DFT results

Q: What does SOGGA11 give for Cd1 Pb2 S2 Se2 Sn1 (space group Pm, no. 6) (-0.8% biaxial strain in the (100) plane)?
A: The volume is 25 Å^3/atom.

Task: estimate the SCAN+rVV10 result for Ti2Si3 (titanium silicide) (space group P-4c2, no. 116).
Answer: electronic density of states near the Fermi level (within about 0.4 eV) 0.690 states/eV per atom